Computed values

Fe2CoPd3(1 0 1) slab (P4/mmm, no. 123), 10.3 Å thick film by vdW-DF-cx (remark: doubtful: it includes the strain energy of another functional's geometry) => surface energy σ 2.48 J/m^2
PtSTe (C2/m), neutral Pt-on-S antisite, 36-atom cell by r2SCAN+D3(BJ)-ATM => mean density of states in a window of roughly ±0.4 eV centred on E_F 0.211 states/eV per atom